[rev-vdW-DF2//r2SCAN+rVV10] Br/Cu(110) with 1.4 Br atoms nm⁻² adsorbed on the originally clean surface, removal of one surface atom as CuBr(g), 0.72 nm² surface cell (remark: not checked against measurements; an upper bound): removal energy at the easiest site found, with any ligands taken from the surface = 3.75 eV
[rev-vdW-DF2//r2SCAN+rVV10] initially unpassivated, dimerized germanium (100) in the buckled p(2×2) structure, after adsorbing 15.6 fluorine atoms per nm², removal of one surface atom as GeF3(g), 1.28 nm² surface cell (remark: not checked against measurements; a rebuilt layer, which a real surface needn't reach; an upper bound): removal energy at the easiest site found, with any ligands taken from the surface = 2.41 eV
[HSE06//r2SCAN+rVV10] initially bare ZrO2(-111) (monoclinic phase) + 3.0 HCl/nm² adsorbed, removal of one surface atom as H2O(g), 1.33 nm² surface cell (remark: not checked against measurements; an upper bound): removal energy at the easiest site found, with any ligands taken from the surface = 1.63 eV
[rev-vdW-DF2//r2SCAN+rVV10] rearranged, otherwise clean β-Ga2O3(010) slab with HCl adsorbed at an areal density of 15.3 nm⁻², removal of one surface atom as GaCl3(g), 1.37 nm² surface cell (remark: not checked against measurements; a rebuilt layer, which a real surface needn't reach; an upper bound): removal energy at the easiest site found, with any ligands taken from the surface = 1.37 eV
[rev-vdW-DF2//r2SCAN+rVV10] initially bare TiN(100) after substitution of 8.4 N/nm² by O, removal of one surface atom as TiO2(g), 0.71 nm² surface cell (remark: not checked against measurements; an upper bound; r2SCAN+rVV10's magnetism here may be an artefact): removal energy at the easiest site found, with any ligands taken from the surface = 9.66 eV
[r2SCAN+rVV10] rearranged model of F-containing a-HfO2 with HF adsorbed at an areal density of 1.7 nm⁻², removal of one surface atom as H2O(g), 1.20 nm² surface cell (remark: not checked against measurements; a rebuilt layer, which a real surface needn't reach; an upper bound; one patch of a glass that a learned potential made): removal energy at the easiest site found, with any ligands taken from the surface = 1.43 eV
[HSE06//r2SCAN+rVV10] restructured amorphous SiO2 surface bearing free OH groups following uptake of 0.7 HF per nm², removal of one surface atom as H2O(g), 1.45 nm² surface cell (remark: not checked against measurements; a rebuilt layer, which a real surface needn't reach; an upper bound; one patch of a glass that a learned potential made): removal energy at the easiest site found, with any ligands taken from the surface = 1.74 eV
[rev-vdW-DF2//r2SCAN+rVV10] hydroxylated wurtzite ZnO(0001), with 5.6 bridging OH per nm², after adsorbing 5.5 HF per nm², removal of one surface atom as H2O(g), 1.08 nm² cell (remark: not checked against measurements; a rebuilt layer, which a real surface needn't reach; an upper bound; the polar slab has an unscreened field): removal energy at the easiest site found, with any ligands taken from the surface = 1.34 eV